compound, case, method, remark, result
"Si-substituted GaP (F-43m, Ga-site dopant fraction 6.25%, dopant concentration 1.5×10²¹ cm⁻³)", "periodic array of neutral dopants, at the undoped r2SCAN lattice, no spin-orbit coupling", LAK on r2SCAN geometries, not checked against measurements, number of free electrons per dopant 1
"InGaZnO4:Ti (R3m, 25% substitution on the Zn site, [Ti] = 3.1×10²¹ cm⁻³)", "crystal with Ga and Zn in separate layers, periodic array of neutral dopants, at the undoped r2SCAN lattice, site symmetry m, no spin-orbit coupling", LAK on r2SCAN geometries, "not checked against measurements; another form is close in energy, and other methods may prefer it; one dopant per cell can't show mixed charge states", number of free electrons per dopant 1
"Te-doped AlAs (F-43m, 3.4×10²⁰ cm⁻³, 1.56% of As sites substituted)", "periodic array of neutral dopants, at the undoped r2SCAN lattice, no spin-orbit coupling", LAK on r2SCAN geometries, not checked against measurements, number of free electrons per dopant 1
"I-doped CdTe (F-43m, 9.0×10²⁰ cm⁻³, 6.25% of Te sites substituted)", "periodic array of neutral dopants, at the undoped r2SCAN+rVV10 lattice, no spin-orbit coupling", TASK on r2SCAN geometries, not checked against measurements, number of free electrons per dopant 1
P42/mnm phase of SnO2 containing 1.7×10²¹ iodine atoms per cm³ in place of 3.12% of its oxygen atoms, "periodic array of neutral dopants, at the undoped r2SCAN lattice, site symmetry m, no spin-orbit coupling", r²SCAN, "not checked against measurements; the host is distorted throughout the cell; another form is close in energy, and other methods may prefer it", number of free electrons per dopant 1
AlAs (F-43m) with Te on 3.12% of the As sites (6.8×10²⁰ cm⁻³), "periodic array of neutral dopants, at the undoped r2SCAN lattice, no spin-orbit coupling", LAK on r2SCAN geometries, not checked against measurements, number of free electrons per dopant 1
Ia-3 phase of In2O3 with bromine incorporated at 2.08% of its oxygen sites (9.5×10²⁰ dopants per cm³), "periodic array of neutral dopants, at the undoped r2SCAN lattice, no spin-orbit coupling", TASK on r2SCAN geometries, not checked against measurements, number of free electrons per dopant 1
cubic BN (F-43m) with a 3.12% Se fraction on the N sublattice (2.7×10²¹ cm⁻³), "periodic array of neutral dopants, at the undoped r2SCAN lattice, no spin-orbit coupling", TASK on r2SCAN geometries, not checked against measurements, number of free electrons per dopant 1
"S-substituted BP (F-43m, P-site dopant fraction 6.25%, dopant concentration 2.7×10²¹ cm⁻³)", "periodic array of neutral dopants, at the undoped r2SCAN lattice, no spin-orbit coupling", HSE06 on r2SCAN geometries, not checked against measurements, number of free electrons per dopant 1; calculated band gap of the undoped host 1.962 eV